Calculated properties

FeBO3 in P21/c by r2SCAN + SOC => magnetic anisotropy constant K 0.12 MJ/m³, MAE 0.042 meV per magnetic atom
K<sub>2</sub>CaZr(C<sub>2</sub>O<sub>4</sub>)<sub>4</sub>·8H<sub>2</sub>O in #82 by r2SCAN+rVV10 and r2SCAN => dimensionless Fröhlich coupling strength for electrons 11.8
Bi<sub>6</sub>GeSe<sub>10</sub> in #166, free carriers (electrons) by HSE06 + SOC => peak relaxation-time-normalized power factor at room temperature with S at least 100 μV K⁻¹ in absolute value 1.5 ×10¹⁰ W/(m K² s), peak relaxation-time-normalized power factor at 600 K with S at least 100 μV K⁻¹ in absolute value 4.3 ×10¹⁰ W/(m K² s)
V<sub>5</sub>Mo<sub>2</sub>Al<sub>2</sub> in #2 by r2SCAN => elastic stiffness constant C<sub>14</sub> 2.7 GPa, elastic stiffness constant C<sub>16</sub> 2.4 GPa
CaRhIrGa<sub>2</sub> in #129 by r2SCAN => principal component of the electric field gradient at the iridium site -4.86 ×10²¹ V/m², (V<sub>xx</sub> − V<sub>yy</sub>)/V<sub>zz</sub> at the Ir site 0.00, absolute value of the nuclear quadrupole coupling constant of iridium 95.9 MHz, highest nuclear quadrupole resonance frequency of iridium 47.9 MHz
CaPtGe<sub>2</sub> in #71, free holes by HSE06 + SOC => Seebeck coefficient S at T = 600 K and doping concentration 1e+18 cm⁻³ -7 μV K⁻¹, Seebeck coefficient S at T = 600 K and doping concentration 1e+19 cm⁻³ -7 μV K⁻¹
RuTi–a-SiO<sub>2</sub> interface by r2SCAN (remark: a learned potential made the glass) => unrelaxed work of separation 2.296 J/m2
TaMnRuGe in F-43m by GW (G0W0@HSE06) => computed band gap E<sub>g</sub> 0.20 eV
In5GaS8 in I-4 by r2SCAN => root-mean-square displacement of In along one axis at 0 K 0.045 Å, root-mean-square displacement of Ga along one axis at 0 K 0.048 Å, root-mean-square displacement of S along one axis at 0 K 0.058 Å
Ta<sub>2</sub>V<sub>3</sub>B<sub>6</sub> in #65 by r2SCAN => energy of the lowest-lying plasmon 23.92 eV, hyperbolic window width 0.00 eV
Rb<sub>2</sub>GdYSe<sub>4</sub> in #164 by r2SCAN + SOC => magnetic anisotropy constant K 0.061 MJ/m³, MAE 0.093 meV per magnetic atom
beta-GaS, free holes by HSE06 + SOC => Seebeck coefficient S at T = 600 K and doping concentration 1e+21 cm⁻³ 58 μV K⁻¹